DFT results

rMS-RPBEl run on MgB7 (C2/m), Sb substituting for Mg (12-fold site), 1 in 8 (remark: doubtful: it includes the strain energy of another functional's geometry) finished: substitution energy = 6.46 eV
LDA run on 2H-MoTe2, Ti at the Mo position (Ti(Mo)), 1 in 8 (remark: doubtful: it includes the strain energy of another functional's geometry) finished: substitution energy = -0.74 eV
r²SCAN run on tetragonal TiRb2F5 (P4/mmm, No. 123), Cl at the F position (Cl(F)) (2-fold site), 1 in 20 finished: substitution energy = 2.93 eV
PBEsol run on Ni5Al2Ge (C2/m), Ga substituting for Ge, 1 in 4 finished: substitution energy = -0.17 eV
r2SCAN+D3(BJ) run on TaSnS2Se2 (P-3m1), N substituting for S, 1 in 8 (remark: doubtful) finished: substitution energy = 2.24 eV
r2SCAN+D3(BJ) run on trigonal Ga5InS6 (P3m1, No. 156), Sn at the In position (Sn(In)), 1 in 4 finished: substitution energy = 1.73 eV
PBEsol run on tetragonal GeS2 (I-42d, No. 122), Fe at the Ge position (Fe(Ge)), 1 in 16 finished: substitution energy = 1.29 eV
HSE06 run on M-YTaO4 (C2/c), V substituting for Ta, 1 in 4 (remark: doubtful: two programs disagree under PBEsol) finished: substitution energy = 2.02 eV
HSE06 run on scheelite-type ZrSiO4, H at the O position (H(O)), 1 in 16 finished: substitution energy = 6.10 eV
HSE06 run on tetragonal AlIn7As8 (I-4m2, No. 119), Zn at the In position (Zn(In)) (site 2 of 2), 1 in 14 (remark: doubtful: it includes the strain energy of another functional's geometry) finished: substitution energy = 0.84 eV
r2SCAN+SOC run on NiAs-type AlAs (P63/mmc), Si substituting for Al, 1 in 18 (remark: doubtful: it includes the strain energy of another functional's geometry) finished: substitution energy = 1.24 eV
PBEsol run on monoclinic Ga4In4PSb7 (Pm, No. 6), Pb at the Ga position (Pb(Ga)) (site 1 of 4), 1 in 8 (remark: doubtful) finished: substitution energy = 0.95 eV
HSE06 run on rhombohedral FeNb3Zr2 (R-3m, No. 166), Ru at the Fe position (Ru(Fe)), 1 in 4 (remark: doubtful: it includes the strain energy of another functional's geometry) finished: substitution energy = -2.60 eV
LDA run on monoclinic Sn2Ge3 (C2/m, No. 12), B at the Ge position (B(Ge)) (site 2 of 3), 1 in 18 (remark: doubtful: it includes the strain energy of another functional's geometry) finished: substitution energy = 1.47 eV
r²SCAN run on monoclinic Cu2Ni7La3 (C2/m, No. 12), Ag at the Ni position (Ag(Ni)) (6-fold site), 1 in 21 finished: substitution energy = 0.62 eV
PBEsol run on cubic AlCuIrTi (F-43m, No. 216), Co at the Ir position (Co(Ir)), 1 in 8 finished: substitution energy = 0.97 eV